YAl (Pm-3m, cubic)
functional: DFT (r2SCAN)
VRH Poisson's ratio: 0.253

Nb3Pd2 (I4/mmm, tetragonal)
functional: DFT (r2SCAN)
density of electronic states g(E) within roughly 0.4 eV on either side of the Fermi level: 0.714 states/eV per atom

MgSc2N (10-10) (P6_3/mmc, hexagonal), 8.3 Å film
functional: r2SCAN+rVV10
E_surf: 1.60 J/m2

TiNbSi (Ima2, orthorhombic)
functional: DFT-PBEsol
volume: 15.5 Å³ per atom